Calculated properties

| crystal | symmetry | case | functional | remark | result |
|---|---|---|---|---|---|
| the reaction H2* → 2 H* on Hf/N-terminated HfN(100) | - | - | rev-vdW-DF2 | the program warned about an electronic state | length of the breaking H-H bond at the TS 1.17 Å; imaginary frequency of the transition state (magnitude, rigid slab) 1050 cm^-1; net Bader charge of the adsorbate at the transition state -0.60 e; E$_{ZPE}$(TS) − E$_{ZPE}$(IS) -0.09 eV |
| single absorbed water molecule in amorphous InGaZnO$_4$ (as H2O or 2 OH) | - | at a site beside a void where it rests at charge 0 as two hydroxyls, with O bonded to In at 2.15 Å, In at 2.25 Å, Ga at 2.27 Å, and O bonded to Zn at 2.05 Å, Zn at 2.12 Å, In at 2.38 Å | HISS | a learned potential made the glass; not checked against measurements, and a related check on crystals missed; one site in one model | energy of the dissociated state (two OH groups) relative to the molecular state -0.27 eV |
| 4H-SiC | - | F atom occupying a C lattice site (F$_{\mathrm{C}}$), C k-site, spin moment 0 μB at q = +3, 1 μB at q = +2, not the ground-state structure at q = +3 but a metastable one | hybrid DFT (HSE06) | one charge is never the lowest (negative U); such energies were too low in their lab check | vertical emission energy for recombination of a conduction band electron with the defect in charge state +3 1.59 eV; vertical photoionisation energy for electron release from charge state +2 2.61 eV; classical (Franck-Condon) emission energy for radiative hole capture at charge +2 0.53 eV; optical ionization energy (vertical) for hole detrapping from charge +3 1.55 eV |
| (101) face of alpha-cristobalite SiO$_2$ carrying 4.9 hydroxyls per square nanometre as single silanols | - | C atom (in a molecule with no bond to the surface; bonded to 3 H and C) of intact adsorbed EtOH, surface coverage 0.61 nm⁻² | r²SCAN ΔSCF on r²SCAN+rVV10 geometries | its lab check passed, but had no case like this | C 1s core-level binding energy (CLBE, from the surface's pre-adsorption vacuum level, aligned to one measured peak) 290.92 eV |
| alpha-Al$_2$O$_3$ | #167 | Cu in an interstitial position (Cu$_{\mathrm{i}}$), lowest formation energy configuration for each q | hybrid DFT (HSE06) | not checked against measurements | charge-state +1 relaxation volume, Fermi level pinned to the valence band edge 10.7 Å3; ΔV$_{rel}$ (q = +1, E$_F$ = E$_C$) 19.0 Å3; dΔE_f/dε for (001) in-plane biaxial strain (positive in tension), q = +1, ε$_F$ = 0 at the VBM -86 meV/%; first derivative of the defect formation energy with respect to tensile strain, [100] uniaxial stress, q = +1, Fermi level pinned at the top of the valence band -30 meV/% |
| D024 TiPd$_3$ | #194 | r2SCAN-optimized geometry | hybrid DFT (HSE06) | - | a-axis ρ₀λ figure of merit in the constant-mean-free-path approximation 49.3 ×10⁻¹⁶ Ω m²; (ρ₀λ)_c, constant mean free path 25.7 ×10⁻¹⁶ Ω m²; ρλ product (constant mean free path, from the direction-averaged conductivity) 37.7 ×10⁻¹⁶ Ω m² |
| H/Si(001)-(2×1) | - | reaction BCl3(g) + H* → BCl2* + HCl(g) (exchange with a surface group; the two bonds swap partners) at a surface Ge atom next to Ge, surface cell area 2.36 nm² | transition-state theory on ωB97M-V//r²SCAN+rVV10 with a CCSD(T) cluster correction | not checked against measurements | common logarithm of the rate constant in s⁻¹ for the adsorbed reactant to cross the barrier at 800 °C 5.0 |
| In-Ga-Zn oxide (amorphous, 1:2:1 metal atomic ratio) | - | O atom (of a hydroxyl; neighbours Ga at 1.81 Å (which has 4 O), In at 2.09 Å (5 O); H at 1.025 Å; 1.02 Å from the defect) at an O vacancy holding two H (charge +2; as one H on metal and a hydroxyl; the missing O was bonded to 1 Ga and 3 Zn; nearest metals Zn at 1.8 Å, Zn at 1.9 Å, Zn at 2.1 Å, Ga at 2.4 Å and In at 3.4 Å) | DFT (r2SCAN) | such values missed their lab check; a learned potential made the glass | ¹⁷O C_Q 6.07 MHz; EFG asymmetry parameter η 0.26 |
| single Cu adatom at an A-type step on Cu(111) with Mg in every other edge site | - | - | transition-state theory on PBEsol with r²SCAN+rVV10's prefactor | the same calculation in r2SCAN+rVV10 missed its lab check on barriers; the adatom is metastable, as it's lower once it enters or rearranges the surface; the added element's arrangement is assumed; only a scale, as the barrier is under 3 kT | terrace hopping rate per path at 100 °C 1.7e+11 s⁻¹; terrace hopping rate per path at 250 °C 3.4e+11 s⁻¹; terrace hopping rate per path at 400 °C 5e+11 s⁻¹ |
| bare Ru(0001) | - | reaction PhPO3H2 → C6H6O3P* + H* (by C-H scission; PhPO3H2 = phenylphosphonic acid), 1.01 nm² cell | RPBE//r²SCAN+rVV10 | not checked against measurements | adsorbed-product state energy with respect to the isolated reactants -0.54 eV |
| Au(111) with a terrace Br density of 0.9 per nm² | - | etch step *Au + *Br → AuBr(g) (the Au is an adatom, and takes Br from the terrace), surface unit cell of 1.16 nm² | r²SCAN+rVV10 | the saddle may be that of another motion | Bader charge of the reacting Br atom at the transition state -0.34 e |
| the aqueous cleavage of the Ge-O bond of GeCl(OH)2-OGeH3 (a cluster model of GeO2) by H3PO4 | - | 3 further explicit waters, etchant at 1 mol/L, associative path | ωB97M-V/C-PCM//B3LYP-D4 | this method missed its lab check | G$_{rel}$ of the reactant complex (RC) at 25 °C, with the infinitely separated reactants set to zero 13.2 kJ/mol; ΔG of TS1 for Ge-O bond formation at 25 °C with respect to the separate reactants 18.3 kJ/mol; G(first intermediate, adduct) − G(separated reactants) at 25 °C 9.8 kJ/mol; free energy of the hydrogen-transfer transition state TS2 with respect to the isolated reactants at 25 °C 14.5 kJ/mol; relative free energy at 25 °C of the adduct formed as the second intermediate, with the sum of the isolated reactants set to zero 15.6 kJ/mol; ΔG of the product complex vs. separated reactants (25 °C) 58.0 kJ/mol |
| the gas-phase dissociative electron attachment e⁻ + RuF(CO)3 → Ru(CO)3 + F⁻ | - | - | PBE0-D3(BJ)//ωB97X-D3(BJ) | not checked against measurements | 0 K thermochemical limit for the reaction 0.91 eV |
| diamond cubic Si | #227 | N substitutional neighboring a Te substitutional (N$_{\mathrm{Si}}$–Te$_{\mathrm{Si}}$), charge +1, atom: Te with 3 Si at 2.57 Å and 1 N at 3.11 Å, part of the defect | PBEsol ΔSCF on r²SCAN geometries | such values missed their lab check, which had only other elements; one k-point can split like atoms by about 0.3 eV | Te 3d core-level binding energy shift relative to substitutional Te on the Si site in charge state +2 -0.93 eV |
| gas-phase reaction AuMe3(PMe3) + H2O → AuMe2(OH)(PMe3) + CH4 | - | - | transition-state theory on ωB97M(2)//PBE0-D3(BJ) | not checked against measurements; the barrier from the reactants' complex may be much higher | log10 of the rate per molecule in s⁻¹ at a co-reactant partial pressure of 100 Pa and 200 °C -12.3; log10 of the rate per molecule in s⁻¹ at a co-reactant partial pressure of 100 Pa and 300 °C -9.7; log10 of the rate per molecule in s⁻¹ at a co-reactant partial pressure of 100 Pa and 400 °C -7.8 |
| Si$_4$O$_5$N$_2$-on-silicon system with (001) substrate orientation | - | Si atom (bonded to 1 H at 1.47 Å, 1 O at 1.62 Å and 2 N at 1.74 to 1.78 Å; 1.9 Å into the amorphous Si4O5N2 from the interface) in a stack | hybrid DFT (HSE06) | one small model of the interface | silicon partial atomic charge (IAO scheme, ground state) 1.38 e |
| amorphous Si3N4 | - | one Kr atom, at one cell's bottleneck, in a ring of 5 Si and 5 N atoms, centred 1.68 Å from the nearest atom of the undisturbed glass, closest contact Kr to Si 2.39 Å | r²SCAN+rVV10 | a learned potential made the glass; bonds of the glass change; a lower path may be missing | hop length d over the migration barrier 1.8 Å; max net atomic shift over the hop (glass atoms only) 0.9 Å; energy barrier for that single jump from its higher-energy side at coarser settings 0.23 eV; E$_{TS}$ − E(deeper site) for that single hop at coarser settings 0.68 eV |
| Si–Si bond breaking by HF attack on Si(SiH$_3$)$_3$-SiH$_3$ in water (cluster model for Si) | - | plus 3 explicit H2O, etchant conc. 1 M, proceeding associatively | ωB97M-V/C-PCM//B3LYP-D4 | this method missed its lab check | largest free energy barrier at 25 °C measured from the reactants or any preceding minimum 158.4 kJ/mol; log10 k (Eyring, per bond, k in s⁻¹, 25 °C, 1 M etchant) -15.0 |
| isolated TiO$_2$(110) slab of 12 cation layers cleaved from bulk anatase (I41/amd) | - | surface loading of 1 H$_2$O for every 25 Å² of each face | r²SCAN on r²SCAN+rVV10 geometries | not checked against measurements; these methods wrongly put other TiO2 phases below rutile | ΔE vs. bulk rutile (P42/mnm) + free H$_2$O at 0 K 56.0 meV per cation; relative energy of the corresponding bulk phase (bulk rutile, P42/mnm, taken as zero) -42.5 meV per cation |
| Si-N cleavage reaction in silicon nitride wet etching by aqueous OH⁻ (model cluster Si(NH$_2$)$_2$F-NH$_2$) | - | plus 3 explicit H2O, etchant conc. 1 M, proceeding associatively | r²SCAN-D4/SMD//B3LYP-D4 | this method missed its lab check; ωB97M-V's Si-N barriers are far below those from measured etch rates | largest free energy barrier at 25 °C measured from the reactants or any preceding minimum 57.7 kJ/mol; log10 k (Eyring, per bond, k in s⁻¹, 25 °C, 1 M etchant) 2.7 |
| Si$_3$N$_4$ on polar GaN surfaces | - | N atom (bonded to 2 Si at 1.69 Å with an angle of 133°; 1.6 Å into the amorphous Si3N4 from the interface at the N face (000-1) of GaN) in a stack | r²SCAN ΔSCF on HSE06 geometries | atoms' shifts narrowly missed their lab check; one small model of the interface; includes this model's interface dipole | N 1s core-level shift with respect to the mean binding energy in the GaN interior -1.09 eV |
| BP | #216 | (111) extrinsic stacking fault, with a periodicity of 50 Å | DFT (r2SCAN) | not checked against measurements; a shift away from the gap comes only from the repetition | calculated band-gap shrinkage 0.008 eV; valence band maximum relative to that of the perfect crystal 0.046 eV; conduction band offset relative to the perfect crystal (positive upward) 0.038 eV |
| acetylacetone (enol) adsorbed on bare θ-TaN(0001), ending in Ta | - | molecular adsorbate, areal density 1.12 nm⁻² | r²SCAN+rVV10 | this method missed its lab check; the surface is metastable, as it has a lower form | E$_{slab}$+ads − E$_{slab}$ − E$_{ads}$,free -4.26 eV |
| gas-phase dissociation In(iPr-fmd)2⁻ (rearranged) → In(iPr-fmd) + iPr-fmd⁻ | - | iPr-fmd: N,N'-diisopropylformamidinato | ωB97M-V//ωB97X-D3(BJ) | not checked against measurements | energy of dissociation at 0 K 1.51 eV |